Computed values

We ran ωB97X-D3(BJ) on the reaction of InF₃ with SiH₄ to form In(SiH₃)F₂ and HF in the gas phase and found that its length of the new indium–silicon bond in the first reaction product is 2.51 Å, its Mayer bond order of the first product's new indium–silicon bond is 0.95, its q_Hirshfeld(In) in product 1 is 0.68 e, its length of the newly formed H–F bond in the second product is 0.93 Å and its H–F Mayer bond order in the second product (new bond) is 0.97.